DFT results

At the TASK level, SrMgPH (space group P-6m2) (remark: doubtful: the cell's symmetry or starting geometry may have kept it from a lower structure) shows a hole eff. mass (directional harmonic avg.) of 0.490 m₀. According to PBEsol, CdAgLaP₂ (space group #156) has a hole eff. mass (directional harmonic avg.) of 0.238 m₀.